First-principles data

[DFT (r2SCAN)] Ga-Zn-O in the amorphous phase (Ga:Zn at. ratio 1:1), O atom (bonded to 3 Ga at 1.83 to 2.00 Å), pristine structure from quench run 1 (remark: such values missed their lab check; a learned potential made the glass): ¹⁷O QCC (C_Q) = 5.73 MHz, asymmetry ηQ of the quadrupole coupling tensor = 0.32
[RPBE//r2SCAN+rVV10] β-Si₃N₄(10-10) substrate with reactive-site densities of 4.5 NH₂/nm² and 4.5 NH/nm², reaction N-H* + HfCl4 → N-HfCl3* + HCl (first ligand exchange), 1.32 nm² slab cell (remark: r2SCAN+rVV10 missed its lab check on barriers): activation energy with respect to the adsorbed reactant = 0.51 eV, energy of the transition state above the separated reactants = -0.29 eV, activation energy of the reverse reaction starting from the adsorbed products = 0.18 eV, overall activation energy, largest rise from any state to a later one, with desorption included = 1.22 eV
[transition-state theory on r2SCAN+rVV10] bare Mo(110), (ethylcyclopentadienyl)(pyrrolyl)ruthenium adsorbed, 1.12 nm² cell (remark: the adsorbed molecule has a nearly broken bond): Arrhenius Ea for molecular desorption at 250 °C = 4.55 eV, log₁₀ of the Arrhenius prefactor for desorption of the intact molecule, in s⁻¹, at 250 °C = 18.1, log10 of the rate constant for non-dissociative desorption in s⁻¹ at 150 °C = -36.1, log10 of the rate constant for non-dissociative desorption in s⁻¹ at 250 °C = -25.7, log10 of the rate constant for non-dissociative desorption in s⁻¹ at 350 °C = -18.7, log10 of the rate constant for non-dissociative desorption in s⁻¹ at 450 °C = -13.6
[HSE06//r2SCAN+rVV10] initially bare amorphous HfO₂ surface after substitution of 2 Br for each of 5.0 O atoms per nm², lateral cell area of 1.20 nm² (remark: a rebuilt layer, which a real surface needn't reach; one patch of a glass that a learned potential made): ΔE_vac vs. the unmodified surface (referenced to the potential deep in the slab) = 1.14 eV
[scalar-relativistic PBE0] pair of neutral Ti and Nb atoms in vacuum, energy: CM frame, scattering: classical, potential: repulsive part, state: lowest found (remark: not checked against measurements): diffusion cross section at 100 eV = 3.73 Å², diffusion cross section at 300 eV = 2.39 Å², diffusion cross section at 1000 eV = 1.32 Å², diffusion cross section at 3000 eV = 0.656 Å²
[DD-r2SCAN] alpha-Al2O3 (space group R-3c), interstitial O, net spin 1 μB at charge -1 and 0 μB at charge -2 (remark: one charge is never the lowest (negative U); such values missed their lab check): emission linewidth at 0 K for electron capture by the -1 charge state = 0.88 eV, PL band width W(0 K) for hole capture by the -2 state = 0.80 eV
[PBE0-D3(BJ)//ωB97X-D3(BJ)] gas-phase dissociative electron attachment e⁻ + TaPhF4 → TaPhF3 + F⁻ (remark: not checked against measurements): thermodynamic energy threshold E_thr at 0 K = 2.78 eV
[PBE0-D3(BJ)] gas-phase reaction Si(OiPr)4 + NH3 → Si(NH2)(OiPr)3 + iPrOH: modulus of the imaginary harmonic frequency of the transition structure = 1100 cm⁻¹, breaking N-H bond length in the transition state = 1.249 Å, breaking Si-O bond length in the transition state = 1.994 Å, length of the incipient O-H bond at the first-order saddle point = 1.222 Å, length of the incipient Si-N bond at the first-order saddle point = 1.854 Å
[rev-vdW-DF2//r2SCAN+rVV10] CO on Si₀.₅Ge₀.₅(100) whose Si–Ge dimers carry OH on Si and H on Ge, alternating sides along the row, molecular adsorbate, areal density 0.82 nm⁻² (remark: not checked against measurements; one random arrangement of the alloy; at best metastable, as a reacted form is lower in r2SCAN+rVV10): adsorption energy, negative when adsorption is favourable = -0.22 eV
[B2GP-PLYP-D3(BJ)//ωB97X-D3(BJ)] dissociative electron ionisation of an isolated SBr molecule into S⁺, neutral Br and 2 outgoing electrons (remark: not checked against measurements): thermodynamic energy threshold E_thr at 0 K = 12.66 eV
[ωB97M-V/SMD//B3LYP-D4] the aqueous cleavage of the Si-Ge bond of SiH2(GeH3)-GeH3 (a cluster model of SiGe) by H2F3⁻, 3 further explicit waters, etchant at 1 mol/L, associative path (remark: this method missed its lab check; ωB97M-V's barriers for Ge and SiGe are far above those from measured etch rates): maximum Gibbs energy rise from the reactants or any minimum to a later transition state at 25 °C = 89.0 kJ/mol, log10(k_Eyring/s⁻¹) per bond at 25 °C with 1 mol/L etchant = -2.8, log10 of the dilute-limit bimolecular TST rate constant per bond in M⁻¹ s⁻¹ at 25 °C = -2.8
[CCSD(T)//PBE0-D3(BJ)] gas-phase reaction [AlMe2(NH2)]2 → 2 AlMe2(NH2) (remark: not checked against measurements): 298 K dissociation enthalpy = 234.4 kJ/mol
[ωB97M-V without VV10//ωB97X-D3(BJ)] gaseous ZnCl(OCH2CF3), name: chloro(2,2,2-trifluoroethoxo)zinc (remark: not checked against measurements): mean static electronic polarisability = 9.91 Å^3
[ωB97M-V//PBE0-D3(BJ)] gas-phase reaction Nb(NtBu)Et3 → Nb(NtBu)HEt2 + C2H4 (remark: not checked against measurements): ΔH_298K for the reaction = 111.7 kJ/mol, free energy change ΔG for the reaction at 298 K, 1 bar = 73 kJ/mol, free energy change ΔG for the reaction at 500 K, 1 bar = 44 kJ/mol, free energy change ΔG for the reaction at 700 K, 1 bar = 14 kJ/mol
[DFT (r2SCAN)] an O vacancy in a stack of amorphous Al2O3 between TaN(001) electrodes with 4.8 more O per nm², 5.9 Å from the electrode's outer plane at interface 1, in the amorphous Al2O3, at a site bonded to 3 Al, 8.0×10¹³ per cm² (remark: one site in one model): defect charge q for the Fermi level at that of the electrode = 0.00 e, Bader charge transfer from defect to electrode, in electrons gained by the electrode = -0.01, shortest Al···Al distance across the vacancy site = 2.83 Å
[transition-state theory on optB88-vdW//r2SCAN+rVV10 (no better than guessing on published processes)] bare TiN(100) versus amorphous Si3N4 with 4.3 NH2 and 4.3 NH per nm², initial uptake of RuO4 after the inhibitor trimethoxy(propyl)silane (100 Pa; a layer with a one-molecule gap in each cell wherever it stays), precursor at 10 Pa (remark: r2SCAN+rVV10 missed its lab check on sticking probabilities; first steps on ideal surfaces, not a film's selectivity; one patch of a glass that a learned potential made; the limits are for a further step that takes 1 s or no time; the slab has a lower form; this approach missed its lab check on selectivity): lower limit of log10 of the uptake rate on TiN(100) over that on Si₃N₄ at 350 °C = 6.7, upper limit of log10 of the uptake rate on TiN(100) over that on Si₃N₄ at 350 °C = 8.4
[transition-state theory on optB88-vdW//r2SCAN+rVV10] bare W(110), tetrakis(dimethylamido)hafnium adsorbed on a full inhibitor layer of N,N-dimethylaniline (bound by PhNMe2 → C8H10N* + ½ H2; 2.0 per nm²), 1.48 nm² cell, gas at 10 Pa (remark: not checked against measurements; with estimated vibrations): log10(equilibrium coverage) of the molecularly adsorbed species at 250 °C, as a fraction of sites and with reactions neglected = -6.0
[DFT (r2SCAN)] amorphous oxide with a metal composition of In:Ga:Zn = 1:1:2, O atom (bonded to 1 In and 3 Zn; 3.58 Å from the defect) at interstitial H (charge -1; as H on metal; nearest metals Zn at 1.7 Å, In at 1.9 Å, Zn at 2.3 Å, Zn at 2.9 Å and Ga at 3.1 Å) (remark: such values missed their lab check; a learned potential made the glass; usually not the lowest form at this charge; includes a lasting rearrangement of the glass): ¹⁷O QCC (C_Q) = 0.94 MHz, asymmetry ηQ of the quadrupole coupling tensor = 0.20
[r2SCAN-D4/SMD//B3LYP-D4] the aqueous cleavage of the Si-Ge bond of Si(OSiH3)3-GeH3 (a cluster model of SiGe under its native oxide) by water, 3 further explicit waters, in pure water, associative path (remark: this method missed its lab check; the change with temperature is unreliable; ωB97M-V's barriers for Ge and SiGe are far above those from measured etch rates): base-10 logarithm of the per-bond Eyring rate (s⁻¹) in neat water at 80 °C = -1.7, base-10 logarithm of the per-bond Eyring rate (s⁻¹) in neat water at 160 °C = -0.5
[LAK on r2SCAN geometries] GaN (P63mc) with Mg on 1.39% of the Ga sites (6.1×10²⁰ cm⁻³), periodic array of neutral dopants, at the undoped r2SCAN lattice, no spin-orbit coupling (remark: not checked against measurements): number of free holes per dopant atom = 1
[B3LYP-D4/C-PCM with no outer waters] [Ta(H₂PO₂)(OH)₄(H₂O)]⁰(aq), octahedral, singlet, ligand bound by 1 O; ligand, in any protonation state: hypophosphite: Ta–O bond distance to the ligand = 2.087 Å, shortest Ta–O(hydroxo) bond distance = 1.921 Å, d_max(Ta–OH) = 1.952 Å, Ta–OH2 bond length = 2.292 Å
[r2SCAN + T-matrix and Boltzmann transport] wurtzite GaN, sulfur at the nitrogen position (S_N), q = +1, w/o free-carrier scattering, directional avg. (remark: this method missed its lab check on dopants that give free carriers; the defect's scattering is probably a little low): 300 K lattice thermal conductivity at a defect density of 1E17 cm-3 = 240 W/m-K, lattice thermal conductivity at 300 K for a defect concentration of 1 × 10¹⁸ cm⁻³ = 239 W/m-K, kL (300 K, defect conc. 1e19 cm⁻³) = 225 W/m-K, lattice thermal conductivity (LTC) with 1 × 10^20 defects/cm^3 at T = 300 K = 161 W/m-K, 300 K lattice thermal conductivity at a defect density of 1E21 cm-3 = 78.4 W/m-K
[r2SCAN+rVV10] single W adatom at a close-packed step on the Cu(100) surface (remark: the adatom is metastable, as it's lower once it enters or rearranges the surface; functionals disagree on its spin): distance to the nearest Cu atom at the step's foot = 2.50 Å, AIM atomic charge at the step's foot = 0.32 e, Hirshfeld spin moment, absolute value, at the step's foot = 2.88 μB
[r2SCAN+rVV10] As₂Se₃ in the amorphous state, reaction As-As + H2O → As-OH + H-As of one molecule with one As-As bond, at one 2.57 Å bond picked for a low transition state and for a low product, with the attacked As bonded to 2 Se and 1 As, and the leaving As to 2 Se and 1 As at angles of 97° and 98° to the bond (remark: barely checked against measurements; a learned potential made the glass; probably about 0.2 eV too low, to judge by coupled cluster on molecules; a higher saddle may lie on the way): energy of the activated complex relative to the free gas and the bare glass = 0.87 eV, Ea (from the molecule's lowest state next to the bond) = 1.23 eV